With DD-PBE0 on HSE06 geometries, we obtain for Be replacing Ga next to Li replacing Ga in β-gallia (C2/m) (charge -2, spin 1/2, on the Ga site with 4 O at a mean 1.84 Å and the Ga site with 6 O at a mean 2.00 Å, about C1 symmetry, nucleus: Ga with 4 O at 1.81 to 1.86 Å, 3.37 Å from the atom with the most spin) (remark: the isotropic part lacks core polarization) an isotropic ⁶⁹Ga hyperfine coupling a of -6.33 MHz and an axial ⁶⁹Ga hyperfine coupling b (A∥ = a + 2b) of 0.45 MHz.

With DD-PBE0 on HSE06 geometries, we obtain for Al replacing Si next to antisite Si on the Hf sublattice in zircon-type hafnium orthosilicate (charge 0, spin 1/2, about C1 symmetry, nucleus: Si with 4 O at 1.57 to 1.64 Å, 2.77 Å from the atom with the most spin) (remark: a lower, rearranged state exists; the isotropic part lacks core polarization) an isotropic ²⁹Si hyperfine coupling a of 16.5 MHz and an axial ²⁹Si hyperfine coupling b (A∥ = a + 2b) of 0.60 MHz.

Calculations on Ca replacing Al next to a vacant Al site in wurtzite aluminium nitride (P6<sub>3</sub>mc) (spin magnetic moments of 1 and 2 μB in charge states -1 and -2, respectively, metastable in charge state -2) with HISS (remark: the pair isn't bound at some charges; such values missed their lab check) yield a relaxation energy (charge -1, from the geometry of charge -2) of 1.34 eV, a Huang Rhys factor (charge -1, from the geometry of charge -2) of 27, an effective phonon energy (charge -1, along the -1/-2 configuration coordinate) of 45 meV, a relaxation energy (charge -2, from the geometry of charge -1) of 1.33 eV, a Huang Rhys factor (charge -2, from the geometry of charge -1) of 26 and an effective phonon energy (charge -2, along the -1/-2 configuration coordinate) of 47 meV.

With optB86b-vdW on r2SCAN geometries, we obtain for Sn diffusion by exchange with a vacancy in ZrC (zirconium monocarbide) (Fm-3m) (substituting for C, as a complex with a vacant C site) (remark: the same calculation in r2SCAN missed its lab check) an activation energy of diffusion at a fixed vacancy concentration of 2.99 eV.